Relaxed structures from a DFT study of cleavage through a sheet of Cu on Ru sites in the (0001) plane of Ru (P63/mmc); 7.9 Cu per nm² or 1 per 2 primitive cells of the plane, neutral cell, cut between atomic planes 2.13 Å apart

They can include metastable forms, forms that only their symmetry keeps from distorting, and reference structures, such as a clean host or a free molecule. Many lattices were held, and may come from another functional. Learned potentials proposed many of the starting structures, and made any amorphous part.

A slab (1 Cu and 15 Ru atoms), relaxed in r2SCAN with the first 4 atoms held:
16
Lattice="2.7042 0 0 0 4.6838 0 0 0 27.4" pbc="T T F"
Ru 1.353 0.781 12.641
Ru 0 3.123 12.641
Ru 0 1.561 14.771
Ru 1.353 3.903 14.771
Ru 0 1.561 6.337
Ru 1.353 3.902 6.339
Ru 1.353 0.78 8.383
Ru 0 3.123 8.376
Ru 0 1.564 10.514
Ru 1.353 3.904 10.516
Ru 1.353 0.773 16.89
Ru 0 3.125 16.902
Ru 0 1.531 18.994
Ru 1.353 3.931 18.996
Ru 0 3.126 21.026
Cu 1.353 0.788 21.134

A periodic cell of the crystal with a sheet of the guest (1 Cu and 15 Ru atoms), relaxed in r2SCAN:
16
Lattice="2.7042 0 0 0 4.6838 0 0 0 16.9463" pbc="T T T"
Ru 0 1.543 1.089
Ru 1.352 3.916 1.052
Ru 1.352 0.777 3.164
Ru 0 3.126 3.16
Ru 0 1.561 5.292
Ru 1.352 3.901 5.286
Ru 1.352 0.781 7.414
Ru 0 3.118 7.414
Ru 0 1.561 9.535
Ru 1.352 3.901 9.542
Ru 1.352 0.777 11.664
Ru 0 3.126 11.668
Ru 0 1.543 13.739
Ru 1.352 3.916 13.776
Cu 1.352 0.793 15.887
Ru 0 3.13 15.887
